r2SCAN gives orthorhombic GaZn5Ti6 [Cmmm, no. 65] a magnetization M of 0.01 μ_B/atom.